monoclinic ordered Sn0.75Si0.25O2 (space group P2/m, No. 10) by DFT (PBEsol) -> formation energy from the elements -1.92 eV atom⁻¹
CdZnS2 (space group P3m1) by revPBE -> formation energy from the elements -0.66 eV atom⁻¹
ScAlO3 (space group R3m) by DFT (PBE) -> formation energy from the elements -3.25 eV atom⁻¹
ScGaSi2O7 (space group C2) by MACE-MPA-0 (machine-learned potential) -> formation energy from the elements -2.89 eV atom⁻¹
TaNbCN (space group R3m) by DFT (LDA) (remark: doubtful: it includes the strain energy of another functional's geometry) -> formation energy from the elements -1.06 eV atom⁻¹
monoclinic Ta2S5 (space group P2/m, No. 10) by DFT (r2SCAN) -> formation energy from the elements -0.76 eV atom⁻¹
KCu2BN2 (space group I4/mmm) by DFT (LDA) -> formation energy from the elements -0.13 eV atom⁻¹
SnSi5Ge6 (space group Cm) by vdW-DF-cx -> formation energy from the elements 0.06 eV atom⁻¹
MgSn2Zn3Se6 (space group P31m) by DFT (LDA) -> formation energy from the elements -0.51 eV atom⁻¹
Si2CO6 (space group C222) by RPBE+D3 (remark: doubtful: it includes the strain energy of another functional's geometry) -> formation energy from the elements -1.89 eV atom⁻¹
TiIrO4 (space group Cmmm) by DFT (LDA) (remark: doubtful: it includes the strain energy of another functional's geometry) -> formation energy from the elements -2.25 eV atom⁻¹
monoclinic Pt3NiGeSi3 (space group Pm, No. 6) by DFT (r2SCAN) -> formation energy from the elements -0.58 eV atom⁻¹